DFT results

crystal & symmetry & functional & remark & bulk modulus [GPa] & measured \\
\hline
LaPdGa₂Si & I4mm, tetragonal & PET-MAD-S 1.6 (machine-learned potential) & - & 84 & - \\
CsBr & R3m, rhombohedral & PET-OMAD-S (machine-learned potential) & - & 13 & CsBr (cubic, Pm-3m): bulk modulus = 16 GPa (293 K, polycrystal average from single-crystal data) \\
KRuO₃ & P2₁/m, monoclinic & PBEsol & doubtful & 65 & - \\
Ca₄P₂ClBr & P2/m, monoclinic & GAM & - & 35 & - \\
SrAg₂SiS₃Se & P1, triclinic & PET-MAD-S 1.6 (machine-learned potential) & - & 44 & - \\
TaZn₂Si & P4/mmm, tetragonal & PET-OMat-S (machine-learned potential) & - & 132 & - \\
CsInS₂ & R3̄m, rhombohedral & PBEsol & - & 46 & - \\
SrCa₂Si & P4/mmm, tetragonal & PBEsol & - & 23 & - \\
Ta₂Ag₃Pd & Pm, monoclinic & SevenNet-0 (machine-learned potential) & - & 145 & - \\
RbNaTl₂BrCl₃ & Pm, monoclinic & PBEsol & - & 16 & - \\
Ca₅SSe₄ & Immm, orthorhombic & r²SCAN & - & 54 & - \\
CaMgSn₂O₆ & R3, rhombohedral & PBEsol & - & 136 & - \\